Si(100)-(2×1), with one H on each dimer atom, reaction Si-H* + MoCl5 → Si-Cl* + MoHCl4 at a full inhibitor layer of butylphosphonic acid (bound by BuPO3H2 + H* → PC4H10O3* + H2; 5.1 per nm²), 1.18 nm² cell / r2SCAN+rVV10 (remark: not checked against measurements; a surface atom is drawn up, over an unknown barrier; from a constrained structure, not a true saddle; other bonds change too) / TS energy relative to separated reactants 2.27 eV / E_a from the adsorbed state 2.91 eV / change in transition-state energy on inhibition, inhibited minus uninhibited, most favourable site on each surface 2.32 eV
clean (100)-oriented TiN surface, reaction RuCp2 → C10H9Ru* + H* (by C-H scission, on the surface's metal atoms; RuCp2 = bis(cyclopentadienyl)ruthenium) at a full inhibitor layer of pyridine (bound by pyridine → C5H4N* + ½ H2; 4.5 per nm²), less one molecule per cell,, 1.78 nm² cell / rev-vdW-DF2//r2SCAN+rVV10 (remark: not checked against measurements; a higher saddle may lie on the way; from a constrained structure, not a true saddle; other bonds change too; the inhibitors move aside, over an unknown barrier) / TS energy relative to separated reactants 2.99 eV / E_a from the adsorbed state 3.50 eV / change in transition-state energy on inhibition, inhibited minus uninhibited, most favourable site on each surface 2.16 eV